Simulation summary

substrate-free HfO2 film with a thickness of 8 cation layers, cut parallel to the (010) plane of the polar Pca21 crystal, polar axis c, in-plane lattice relaxed, with areas as cut, bare / r²SCAN+rVV10 (remark: not checked against measurements) / lower principal in-plane strain from the bulk's lattice (positive if tensile) -0.51 % / higher principal in-plane strain from the bulk's lattice (positive if tensile) 0.76 % / energy gained by relaxing the in-plane lattice 2.4 meV per cation
freestanding (001)-oriented tetragonal ZrO2 (P42/nmc) thin film with a thickness of 6 cation layers, indexed on a 3.6 × 3.6 × 5.2 Å cell, in-plane lattice relaxed, with areas as cut, bare / r²SCAN+rVV10 (remark: not checked against measurements; the film left that phase as it relaxed, and what it became depends on the search) / lower principal in-plane strain from the bulk's lattice (positive if tensile) -5.97 % / higher principal in-plane strain from the bulk's lattice (positive if tensile) 6.95 % / energy gained by relaxing the in-plane lattice 104.3 meV per cation
a free-standing (011) film of 8 cation layers cut from monoclinic (P21/c) Hf0.5Zr0.5O2, Hf and Zr in alternate planes, in-plane lattice relaxed, with areas as cut, bare / r²SCAN+rVV10 (remark: not checked against measurements) / lower principal in-plane strain from the bulk's lattice (positive if tensile) -1.43 % / higher principal in-plane strain from the bulk's lattice (positive if tensile) 1.15 % / energy gained by relaxing the in-plane lattice 6.8 meV per cation